Calculated properties

rVV10 gives monoclinic ordered MoS1.5Te0.5 [C2/m, no. 12] a lowest optical phonon at the zone centre (negative if imaginary) of 22.97 cm⁻¹.
DFT-r2SCAN predicts that the (010) surface of orthorhombic Pd1 Si1 Ti1 [Pnma, no. 62] (7.5 Å thick) has a surface energy of 2.35 J/m2.